DFT results

Crystal  Symmetry  Functional  Result
EuTe<sub>4</sub>Y<sub>2</sub>  P2/m, No. 10  r²SCAN+rVV10  states at the Fermi level per eV per atom of its element (Eu 5d) 0.008; states at the Fermi level per eV per atom of its element (Eu 4f) 1.04; states at the Fermi level per eV per atom of its element (Y 4d) 0.011; states at the Fermi level per eV per atom of its element (Te 5s) 0.00; states at the Fermi level per eV per atom of its element (Te 5p) 0.007
Ca<sub>4</sub>CuPt  C2/c, No. 15  r²SCAN  mean Bader charge (Ca) 1.18 e; mean Bader charge (Pt) -2.33 e; mean Bader charge (Cu) -2.40 e